rMS-RPBEl run on orthorhombic Fe2GaB2 (Cmmm, #65) finished: density of states within about 0.4 eV of the Fermi energy = 0.271 states/eV per atom, spin polarization ratio near the Fermi energy = 2.63 %, largest local spin magnetic moment μ_spin = 1.506 Bohr magnetons
r2SCAN meta-GGA run on hexagonal ZrNiAl (P-62m, #189), Au_Ni (6-fold site), 16.7% Au doping finished: density of states within about 0.4 eV of the Fermi energy = 0.617 states/eV per atom
HSE06 hybrid DFT run on Mg3Y3IrAgCu (P3), neutral Mg vacancy, 27-atom cell finished: density of states within about 0.4 eV of the Fermi energy = 0.621 states/eV per atom
BEEF-vdW run on orthorhombic Ti4Ru3Cu (Pmmm, #47) finished: density of states within about 0.4 eV of the Fermi energy = 0.630 states/eV per atom
HSE12s run on orthorhombic Y2RhNi3Ga4 (C222, #21) finished: density of states within about 0.4 eV of the Fermi energy = 0.460 states/eV per atom
EV93 run on Hf3Zr3VBi2 (P31m) (remark: doubtful: the average over energy may be far from the value at the Fermi level itself, and can even change the other way) finished: density of states within about 0.4 eV of the Fermi energy = 0.800 states/eV per atom
DFT (PBEsol) run on orthorhombic In2GeSTe2 (Fmm2, #42) finished: density of states within about 0.4 eV of the Fermi energy = 0.385 states/eV per atom
HISS+SOC run on cubic Ti6Ir7Al16 (Fm-3m, #225), neutral v_Ir (site 2 of 2), 29-atom host supercell finished: density of states within about 0.4 eV of the Fermi energy = 0.298 states/eV per atom
DFT (PBEsol) run on D019 Fe3Ga (P63/mmc) finished: density of states within about 0.4 eV of the Fermi energy = 0.828 states/eV per atom, spin polarization ratio near the Fermi energy = -1.30 %, largest local spin magnetic moment μ_spin = 2.166 Bohr magnetons; vs lab value: Fe3Ga (Fm-3m): ordered moment = 1.5 μB (for Fe, 298 K, site A)
DFT-LDA run on δ′-Ti2N (I41/amd), Bi substituting for Ti, 1 in 20 finished: density of states within about 0.4 eV of the Fermi energy = 0.603 states/eV per atom
HSE12s run on monoclinic Ta2CoSi2 (C2/m, #12) finished: density of states within about 0.4 eV of the Fermi energy = 0.321 states/eV per atom
DFT-LDA run on tetragonal Rh2NiGa3 (P4/mmm, #123), neutral v_Rh, 24-atom host supercell finished: density of states within about 0.4 eV of the Fermi energy = 0.465 states/eV per atom